titanium dioxide (Pmmn, orthorhombic) was studied in r²SCAN+rVV10, where its density ρ equals 4.03 g/cc, its energy relative to competing phases equals 69 meV atom⁻¹ and its cohesive energy equals 6.85 eV per atom. When TiO2 (phase not stated) is measured, the cohesive energy is 456 kcal/mol (total bonding energy per mole of formula units). When TiO2 (rutile, P42/mnm) is measured, the density is 4.25 g/cm³.
Within r2SCAN, CoMnN2 (I-42d) is found to have a density ρ of 5.73 g/cc, an energy relative to competing phases of 54 meV atom⁻¹, a cohesive energy of 4.62 eV per atom and an electronic density of states at the Fermi level N(EF) of 0.27 per eV per atom.
Within r2SCAN, Hf6 Lu7 N14 Sc1 (P1, triclinic) is found to have a density ρ of 12.25 g/cc, an energy relative to competing phases of 2 meV atom⁻¹, a cohesive energy of 7.03 eV per atom and an electronic density of states at the Fermi level N(EF) of 0.20 per eV per atom.
Ta5Nb3C4 (P21/m) was studied in r2SCAN, where its density ρ equals 12.27 g/cc, its energy relative to competing phases equals 6 meV atom⁻¹, its cohesive energy equals 8.12 eV per atom and its electronic density of states at the Fermi level N(EF) equals 0.24 per eV per atom.
Within r2SCAN, Ge8 Mn9 Pd10 (R3, rhombohedral) is found to have a density ρ of 8.72 g/cc, an energy relative to competing phases of 27 meV atom⁻¹, a cohesive energy of 4.14 eV per atom and an electronic density of states at the Fermi level N(EF) of 0.33 per eV per atom.
Within r²SCAN+rVV10, delta-Pd2Al3 is found to have a density ρ of 6.18 g/cc, an energy relative to competing phases of -34 meV atom⁻¹, a cohesive energy of 4.81 eV per atom and an electronic density of states at the Fermi level N(EF) of 0.22 per eV per atom. As measured, it has a density of 6.132 g/cm³ (X-ray).
Within r2SCAN, Hf1 Pd2 Zr3 (P4mm, tetragonal) is found to have a density ρ of 9.26 g/cc, a cohesive energy of 5.73 eV per atom and an electronic density of states at the Fermi level N(EF) of 0.686 per eV per atom.
Ag14 Cd10 Cs3 (P-3, trigonal) was studied in r²SCAN+rVV10, where its density ρ equals 6.78 g/cc, its energy relative to competing phases equals 31 meV atom⁻¹, its cohesive energy equals 2.25 eV per atom and its electronic density of states at the Fermi level N(EF) equals 0.31 per eV per atom.
As2 Ge3 Te6 (R-3m, rhombohedral) was studied in r²SCAN+rVV10, where its density ρ equals 6.32 g/cc, its energy relative to competing phases equals 34 meV atom⁻¹ and its cohesive energy equals 3.04 eV per atom. In the lab, it shows a density of 6.29 g/cm³ (trigonal, X-ray density).
Ba12LaLu22AgO48 (Pm) was studied in r2SCAN, where its density ρ equals 8.52 g/cc, its energy relative to competing phases equals 61 meV atom⁻¹ and its cohesive energy equals 6.54 eV per atom.
Dy3ThRu3 (R3m) was studied in r2SCAN, where its density ρ equals 10.96 g/cc, its energy relative to competing phases equals -15 meV atom⁻¹ and its electronic density of states at the Fermi level N(EF) equals 0.43 per eV per atom.
Within HSEsol, Al6 Mg9 Na8 P16 Si1 (P1, triclinic) is found to have a density ρ of 2.21 g/cc and an energy relative to competing phases of -23 meV atom⁻¹.
Within r2SCAN, Fe1 Mo1 P1 (P-62m, hexagonal) is found to have a density ρ of 8.29 g/cc, an energy relative to competing phases of 39 meV atom⁻¹ and an electronic density of states at the Fermi level N(EF) of 0.73 per eV per atom.
Within r²SCAN+rVV10, B2 O11 Si4 (P1, triclinic) is found to have a density ρ of 2.37 g/cc, an energy relative to competing phases of 49 meV atom⁻¹ and a cohesive energy of 6.58 eV per atom.
Within r2SCAN, Ho2 Pb1 Te4 (Pnma, orthorhombic) is found to have a density ρ of 7.27 g/cc and an energy relative to competing phases of 38 meV atom⁻¹.
Within r2SCAN, MgPd2Al (Fm-3m) is found to have a density ρ of 7.40 g/cc, an energy relative to competing phases of -2 meV atom⁻¹, a cohesive energy of 4.21 eV per atom and an electronic density of states at the Fermi level N(EF) of 0.36 per eV per atom.
Within r2SCAN, C3 Ta2 Zr1 (P63/mmc, hexagonal) is found to have a density ρ of 11.38 g/cc, an energy relative to competing phases of 77 meV atom⁻¹, a cohesive energy of 8.16 eV per atom and an electronic density of states at the Fermi level N(EF) of 0.24 per eV per atom.
Hf6 La2 N15 Y5 (Cm, monoclinic) was studied in r2SCAN, where its density ρ equals 8.59 g/cc and its energy relative to competing phases equals 26 meV atom⁻¹.
Within r2SCAN, Ir5 Nb1 Sn2 (I4/mmm, tetragonal) is found to have a density ρ of 14.58 g/cc, an energy relative to competing phases of 267 meV atom⁻¹, a cohesive energy of 6.27 eV per atom and an electronic density of states at the Fermi level N(EF) of 0.61 per eV per atom.
Pt1 Rh1 Ta1 (Pnma, orthorhombic) was studied in r2SCAN, where its density ρ equals 17.01 g/cc, its energy relative to competing phases equals 73 meV atom⁻¹, its cohesive energy equals 7.01 eV per atom and its electronic density of states at the Fermi level N(EF) equals 0.58 per eV per atom.
Within r²SCAN+rVV10, Ge1 Hf2 In1 Te2 (P-3m1, trigonal) is found to have a density ρ of 8.69 g/cc, an energy relative to competing phases of 57 meV atom⁻¹, a cohesive energy of 4.86 eV per atom and an electronic density of states at the Fermi level N(EF) of 0.28 per eV per atom.
Within r²SCAN+U, FeAl(AsO4)2 (C2) is found to have a density ρ of 3.20 g/cc and an energy relative to competing phases of 29 meV atom⁻¹.
In1 Sb1 Te4 (P2/m, monoclinic) was studied in r²SCAN+rVV10, where its density ρ equals 6.66 g/cc, its energy relative to competing phases equals 93 meV atom⁻¹, its cohesive energy equals 2.72 eV per atom and its electronic density of states at the Fermi level N(EF) equals 0.53 per eV per atom.
Ce1 O6 Os1 Ra2 (Fm-3m, cubic) was studied in r2SCAN, where its density ρ equals 9.37 g/cc, its energy relative to competing phases equals -21 meV atom⁻¹ and its cohesive energy equals 5.87 eV per atom.